- Rh₂In₉ (#14): r2SCAN meta-GGA states at the Fermi level 0.30 per eV per atom
- Hägg carbide (Fe₅C₂): r2SCAN meta-GGA states at the Fermi level 0.46 per eV per atom
- MnAl₂ (#62): r2SCAN meta-GGA states at the Fermi level 0.37 per eV per atom
- Sc4P3 (R-3m): r2SCAN meta-GGA states at the Fermi level 0.31 per eV per atom
- Sc₆Ni₂N (#14): r2SCAN meta-GGA states at the Fermi level 1.06 per eV per atom
- Zr8C3Sb2N3 (P-3m1): r2SCAN meta-GGA states at the Fermi level 0.41 per eV per atom
- ErPt₃Al₅ (#62): r2SCAN meta-GGA states at the Fermi level 0.30 per eV per atom
- ZnGa₅O₈ (#216): r2SCAN meta-GGA states at the Fermi level 0.082 per eV per atom
- ordered Ti₂Ge₀.₅Si₀.₅ (#124): r2SCAN meta-GGA states at the Fermi level 0.43 per eV per atom
- Sc₃Mn₂Ga₉ (#71): r2SCAN meta-GGA states at the Fermi level 0.32 per eV per atom
- TmZn (Pm-3m): r2SCAN meta-GGA states at the Fermi level 0.74 per eV per atom
- Pt7Al3 (C2/m): r2SCAN meta-GGA states at the Fermi level 0.37 per eV per atom
- Y₈CAs₄S₃ (#166): r2SCAN meta-GGA states at the Fermi level 0.21 per eV per atom
- Ca₂LaAg₂ (#127): r2SCAN meta-GGA states at the Fermi level 0.65 per eV per atom
- Y₂ScAl (#44): r2SCAN meta-GGA states at the Fermi level 0.94 per eV per atom
- NiGa₂CrO₆ (#15): r2SCAN+U states at the Fermi level 0.032 per eV per atom
- ScPdAuIn (#216): r2SCAN meta-GGA states at the Fermi level 0.48 per eV per atom
- brownmillerite-type Ca₂MnGaO₅ (#62): r2SCAN+U states at the Fermi level 0.056 per eV per atom
- MoN (Pm-3m): r2SCAN meta-GGA states at the Fermi level 0.38 per eV per atom
- Ti₂Au₈Al (#71): r2SCAN meta-GGA states at the Fermi level 0.48 per eV per atom
- ScMgNiRh (#99): r2SCAN meta-GGA states at the Fermi level 0.30 per eV per atom
- Ba₅P (#12): r2SCAN meta-GGA states at the Fermi level 0.71 per eV per atom
- Mg₅Ni (#12): r2SCAN meta-GGA states at the Fermi level 0.32 per eV per atom
- Sr₂Mg₁₂Zn₇ (#174): r2SCAN meta-GGA states at the Fermi level 0.41 per eV per atom